Compound & Symmetry & Theory & L* & CIE a* & CIELAB b* & Chroma (C*$_{ab}$) \\
\hline
YNi$_4$CuSn$_2$ & No. 166 & r2SCAN & 80 & -4 & 8 & 8 \\
ordered AgIn$_{0.5}$Ga$_{0.5}$ & No. 160 & r2SCAN & 91 & 1 & -1 & 2 \\